Within RS-DDH, Br2 Cl4 Rb2 Se1 [I4/mmm] is found to have a calculated direct gap E_g,dir of 4.173 eV.

Bi1 Cl6 Rb1 [R-3m] (with the lattice vectors of CsBiCl6) was studied in SCAN, where its calculated direct gap E_g,dir equals 1.041 eV.

Within HSE06+D3, Br1 C3 N1 [P21/m] (under 2 GPa pressure) is found to have a calculated direct gap E_g,dir of 4.587 eV and a directional harmonic mean hole mass ⟨1/m_h*⟩⁻¹ of 1.247 m0.

Within HSE06+D3, Br2 Cl1 Ti1 [Amm2] is found to have a calculated direct gap E_g,dir of 1.708 eV.

Within HSE06+D3(BJ), NS2 [Im-3] is found to have a calculated direct gap E_g,dir of 1.006 eV.

Within PBE0, Ga2 In2 S3 Te3 [Cm] is found to have a calculated direct gap E_g,dir of 1.597 eV.

Within DFT-LDA, Li8 O8 Pb1 Sn1 [Amm2] is found to have a calculated direct gap E_g,dir of 1.962 eV.

Within evGW0@PBEsol, Al1 K1 Te2 [P42/m] is found to have a calculated direct gap E_g,dir of 4.028 eV.

Ge1 O8 Si3 [Immm] was studied in HSE06 hybrid DFT, where its calculated direct gap E_g,dir equals 6.084 eV.

Be1 Cd1 Se1 Te1 [P3m1] was studied in GLLB-SC, where its calculated direct gap E_g,dir equals 2.245 eV.

Br6 Cs1 P1 Sn1 [P312] was studied in GGA-PBEsol, where its calculated direct gap E_g,dir equals 2.217 eV.

Within GW (G0W0 from r2SCAN), LaSeH [P-6m2] is found to have a calculated direct gap E_g,dir of 3.666 eV.

As1 Ga3 In1 P3 [R3m] was studied in M05, where its calculated direct gap E_g,dir equals 1.890 eV.

Al1 Fe2 Ga1 Ir2 Ti2 [P-4m2] was studied in HSE06 hybrid DFT, where its calculated direct gap E_g,dir equals 1.540 eV.

Within M08-SO, Pb3 Se1 Te2 [P-3m1] is found to have a calculated direct gap E_g,dir of 2.691 eV.

O6 Sn1 Sr2 Ti1 [Fm-3m] was studied in HSEsol, where its calculated direct gap E_g,dir equals 4.768 eV.

Mg2 S1 Te1 [I-42d] was studied in HSE06 hybrid DFT, where its calculated direct gap E_g,dir equals 3.353 eV and its directional harmonic mean hole mass ⟨1/m_h*⟩⁻¹ equals 0.850 m0.

Within PBEsol+D3(BJ), C10H5ClO3 [P-1] (at 4 GPa) is found to have a calculated direct gap E_g,dir of 2.081 eV.

Br1 H1 Se1 Ti1 [R3m] (with the lattice vectors of HfSeHBr) was studied in HSE06+D3(BJ), where its calculated direct gap E_g,dir equals 1.864 eV.

Within TASK, Ga3 Sb1 Se4 Te2 [Cm] (uniaxial strain ε = +1.6% along [100]) is found to have a calculated direct gap E_g,dir of 1.925 eV.

Within r2SCAN+D3(BJ), C4H20B4Cl2N2O6 [P-1] (uniaxial strain ε = +2.4% along [010]) is found to have a calculated direct gap E_g,dir of 4.355 eV.

B2 F2 O3 Sr1 [P31m] was studied in M05, where its calculated direct gap E_g,dir equals 11.06 eV.

C2HCl5 [P21/c] was studied in HSE06+D3, where its calculated direct gap E_g,dir equals 6.508 eV.

Within MS-PBEl, Cs2LiYI6 [Fm-3m] (+2% uniaxial strain along [110], other dimensions held) is found to have a calculated direct gap E_g,dir of 3.545 eV.

Pb7 Se4 Sn1 Te4 [Pm] ((010)-plane biaxial strain: -2.4%) was studied in DFT-LDA (remark: doubtful: the gap is so narrow that the bands may be crossed or inverted), where its calculated direct gap E_g,dir equals 0.181 eV.

Al5 As4 Sb1 [Imm2] ((001)-plane biaxial strain: +3.6%) was studied in r2SCAN50, where its calculated direct gap E_g,dir equals 3.667 eV.

Al2 N2 O1 S1 Zn2 [Pm] (with the lattice vectors of Zn2Ga2N2SO) was studied in vdW-DF-C09, where its calculated direct gap E_g,dir equals 0.861 eV.

Within r2SCAN meta-GGA, Ge1 Mg1 O6 Sc2 [P-6m2] is found to have a calculated direct gap E_g,dir of 1.927 eV.

Li6 Mo1 O6 [R-3] was studied in B1WC, where its calculated direct gap E_g,dir equals 4.223 eV.

Within rSCAN, Al1 In3 O6 [Cmc21] (with the lattice vectors of Lu3AlO6) is found to have a calculated direct gap E_g,dir of 0.613 eV.

Bi1 F1 S1 [P63mc] was studied in DD-RSH-CAM, where its calculated direct gap E_g,dir equals 2.834 eV.

Mg1 Pb4 S5 [R-3m] (uniaxial strain ε = -1% along [11-20]) was studied in DFT-LDA, where its calculated direct gap E_g,dir equals 0.565 eV.